crystal; symmetry; system; theory; remark; calculated band-gap energy [eV]; measured
IrRhPt₄Al₈; P2/m, #10; -; HSE03; -; 0.00; -
TiPdNiGa; F4̄3m, #216; -; rSCAN; -; 0.00; -
InGa4As5; Cm; -; revPBE0; -; 1.60; "Ga0.8In0.2As (alloy, F-43m): band gap 1.13 eV (film, 300 K, direct; epitaxial single crystal on (100) GaAs, n = 1e17-1e18 cm-3, electroreflectance)"
Al3B4P5As2; Imm2; +0.75% biaxial strain in the (010) plane; r2SCAN meta-GGA; -; 0.19; -
LiBaTeF; P4/nmm, #129; -; LMBJ; -; 3.57; -
CSi4; Imm2; +4.5% biaxial strain in the (001) plane, other dimensions held; DFT (PBEsol); -; 0.00; Si0.8C0.2 (alloy, amorphous): band gap 2.0 eV (film, plasma-deposited from SiH4 and C2H4)
ScHfGa₄; F4̄3m, #216; in the unit cell of ScHfAl₄; DFT (PBEsol); -; 0.00; -
Ag₂CeN₂; P3̄m1, #164; -; HSE06 hybrid DFT; doubtful; 0.45; -
TlAuCdS₂; P2/c, #13; -; HLE17; -; 1.81; -
Mg2LaTaO6; R-3; +2% uniaxial strain along [11-20]; HSE06 hybrid DFT; -; 5.77; -
Zr₄S₂Se₅Te; P3m1, #156; -; DFT-LDA; -; 0.00; -
C₂H₁₂Ga₂N₂; P2₁/c, #14; -; MVS; -; 5.37; -
Ti2RhAl5; C2/m; -; DFT-LDA; -; 0.00; -
Sr₃Fe₂O₄I₂; I4/mmm, #139; -; PBEsol+DMFT; -; 2.06; -
Ru₄GaGe₃; R3, #146; -; DFT (PBEsol); -; 0.00; -
Mo₂TiS₆; P3̄1m, #162; -; HSE06 hybrid DFT; -; 0.00; -
Ga4NP2As; Pm; -; r2SCAN meta-GGA; -; 0.00; -
Ti₃Rh₆Fe₂Ir; C2/m, #12; -; HSE06 hybrid DFT; doubtful: the cell isn't fully relaxed; 0.00; -
Pb₄GeS₂Se₃; R3̄m, #166; -; DFT (PBEsol); doubtful: the gap is so narrow that the bands may be crossed or inverted; 0.07; -
NiAl₄; I4/m, #87; (001) biaxial strain, ε∥ = +2.4%, ε⊥ = 0; DFT (PBEsol); -; 0.00; -
SrSbS4; P-1; -1.5% biaxial strain in the (001) plane; AK13; -; 1.48; -
C5H8O3S2; P21/c; at 2 GPa; HSE06+D3; -; 3.99; -
Y2NiZn3; Pmm2; on the lattice of La2NiZn3; r2SCAN meta-GGA; -; 0.00; -
1T-Nb₂CS₂; P3̄m1, #164; under +1.5% shear between [11̄00] and [0001]; r2SCAN+D3(BJ); -; 0.00; unstrained Nb2CS2 (MXene): band gap 0 eV (a metal, no gap)
Sb₄Te₃; R3̄m, #166; -; HSE12; -; 0.00; -
CoCu₂; P3̄m1, #164; biaxial ε∥ = -1.5%, (0001) plane; r2SCAN meta-GGA; -; 0.00; -
ordered Ga₀.₅Al₀.₅Se; P6̄m2, #187; in the unit cell of GaAlTe₂; rev-vdW-DF2; doubtful: the gap is so narrow that the bands may be crossed or inverted; 0.07; -
MnGe₃Te₄; R3̄m, #166; -; N12; -; 0.00; -
tetragonal CrB; -; -; DFT-LDA; -; 0.00; CrB (orthorhombic, Bf type, Cmcm): band gap 0 eV (metallic, no gap)
scheelite-type PbWO₄; -; -; HISS; -; 4.78; band gap 3.9 eV (scheelite)
NiCr₂SnO₆; R3, #146; -; HSE06 hybrid DFT; -; 4.21; -
ordered Zr₀.₂₅Ti₁.₇₅N; Amm2, #38; +0.8% uniaxial deformation along [100]; r2SCAN meta-GGA; -; 0.00; -